1. Si dangling bond (backed by two Ge and one Si) with added OH near the interface of HfO2/SiO2 on Si0.75Ge0.25(001) strained to Si, depth 0.6 Å in Si$_{0.75}$Ge$_{0.25}$, interface 4 = lower (001) Si$_{0.75}$Ge$_{0.25}$ face meeting SiO$_2$: HISS (remark: one site in one model; shallow levels aren't counted; a lower structure may be missing) charge state stable throughout the band gap of Si$_{0.75}$Ge$_{0.25}$ 0.00 e
2. a Si dangling bond (backed by two O and one Si) with B in place of the Si near the interface of SiO2 on Si0.75Ge0.25(110) strained to Si, 1.4 Å into the amorphous SiO2 from interface 1: HISS (remark: one site in one model; shallow levels aren't counted) charge state stable throughout the band gap of Si$_{0.75}$Ge$_{0.25}$ 0.00 e